At the PBEsol level, the Σ7 (0001) twist grain boundary in hcp Ru (remark: the same calculation in r2SCAN missed its lab check) shows a grain boundary formation energy of 1.212 J m-2.

According to RPBE, the Σ57 (445)[1-10] symmetric tilt grain boundary in fcc Al (remark: the same calculation in r2SCAN missed its lab check) has a grain boundary formation energy of 0.344 J m-2.

At the RPBE level, the Σ61 (954)[-111] symmetric tilt grain boundary in fcc Rh (remark: the same calculation in r2SCAN missed its lab check) shows a grain boundary formation energy of 1.224 J m-2.

At the RPBE level, the asymmetric 44.4° grain boundary (1 -11 5)/(-1 -1 1) (Σ21) in fcc Ir (remark: not checked against measurements) shows a GBE of 1.61 J m-2.

At the RPBE level, the symmetric Σ17 (530) [001] tilt boundary in body-centered cubic tungsten (remark: the same calculation in r2SCAN missed its lab check) shows a grain boundary formation energy of 2.486 J m-2.

At the PBEsol level, the Σ9 (111)/(-1-15)[1-10] asymmetric tilt grain boundary in CsCl-type RuAl (remark: not checked against measurements) shows a grain boundary formation energy of 1.824 J m-2.

At the RPBE level, the Σ13 (431)[-111] symmetric tilt grain boundary in bcc Mo (remark: the same calculation in r2SCAN missed its lab check) shows a grain boundary formation energy of 1.730 J m-2.

At the PBEsol level, the Σ9 (114)[1-10] symmetric tilt grain boundary in diamond-cubic Si (remark: not checked against measurements; a lower structure may exist; may depend on the cell's size) shows a grain boundary formation energy of 0.364 J m-2.

According to PBEsol, the Σ9 (114)[1-10] symmetric tilt grain boundary in CsCl-type IrAl (remark: not checked against measurements) has a grain boundary formation energy of 1.325 J m-2.

According to PBEsol, a Σ9 [1$\bar{1}$0] (111)//($\bar{1}$$\bar{1}$5) asymmetrical tilt boundary in FCC Au (remark: the same calculation in r2SCAN missed its lab check; may depend on the cell's size) has a grain boundary formation energy of 0.429 J m-2.

At the RPBE level, the Σ31 (651)[-111] symmetric tilt grain boundary in CsCl-type NiAl (remark: not checked against measurements; a lower structure may exist; may depend on the cell's size) shows a grain boundary formation energy of 0.976 J m-2.